{"formula": "unsupported 2-cation-layer ZrO2 (001) slab cleaved from the monoclinic P21/c phase", "case": "with 2 × (O replaced by 2 F) on each face per 27 Å² cell", "xc": "one-shot HSE06 on r2SCAN+rVV10 orbitals and geometries", "remark": "this method missed its lab check; the k-mesh can miss a band edge", "ionisation energy (from the bulk band edge, mean of both faces) [eV]": 10.45}
{"formula": "Pmn21-HfO2 (polar orthorhombic) as a freestanding (110) slab 5 cation layers thick", "case": "indexed on a 3.4 × 5.1 × 3.8 Å cell, in-plane lattice relaxed, with areas as cut, bare", "xc": "one-shot HSE06 on r2SCAN+rVV10 orbitals and geometries", "remark": "not checked against measurements; the film left that phase as it relaxed, and what it became depends on the search; the k-mesh can miss a band edge", "ionisation energy (mean of both faces) [eV]": 8.24, "electron affinity (mean of both faces) [eV]": 2.15, "theoretical band gap (counting any surface states) [eV]": 6.09}